DFT results

When monoclinic Ba₂(CN₂)Cl₂ in C2/m is calculated with r2SCAN+rVV10, the frequency of the highest phonon mode is 2086 cm-1, the highest zone-center longitudinal optical phonon frequency is 2086 cm-1, the phonon band centre is 340 cm-1, the Debye temperature from the mean phonon frequency is 652 K, the largest gap in the phonon spectrum is 718 cm-1 and the vibrational energy at 0 K is 63.2 meV atom⁻¹.

When monoclinic CsAg₃S₂ in C2/m is calculated with HSE06 with spin–orbit coupling, the intrinsic carrier concentration at 900 K is 2.3e+16 cm⁻³.

We ran DFT (r2SCAN) on monoclinic Ca₂AlGeP in P2₁/m and found that its vibrational Helmholtz free energy at 50 K is 36 meV atom⁻¹, its vibrational Helmholtz free energy at 100 K is 32 meV atom⁻¹, its vibrational Helmholtz free energy at 200 K is 16 meV atom⁻¹, its vibrational Helmholtz free energy at 298 K is -11 meV atom⁻¹, its vibrational Helmholtz free energy at 600 K is -136 meV atom⁻¹ and its vibrational Helmholtz free energy at 1000 K is -360 meV atom⁻¹.

We ran r2SCAN with spin–orbit coupling on electrons as charge carriers in orthorhombic CaCuScTe₂Se in Cmcm (remark: The undoped crystal's own electrons and holes change the coefficient by 10 μV/K or more up to 10¹⁸ per cm³ at 600 K and up to 10¹⁹ at 900 K, and the second set's often at heavier doping and lower temperature too. Those values, of which some even have their sign reversed, hang on the gap, and on giving electrons and holes the same relaxation time. r2SCAN usually makes a gap too narrow. HSE06 gives these bands a gap of 0.84 eV) and found that its S (300 K, doping 1e+18 cm⁻³) is -445 uV/K, its S (300 K, doping 1e+19 cm⁻³) is -252 uV/K, its S (300 K, doping 1e+20 cm⁻³) is -96 uV/K and its S (300 K, doping 1e+21 cm⁻³) is -37 uV/K.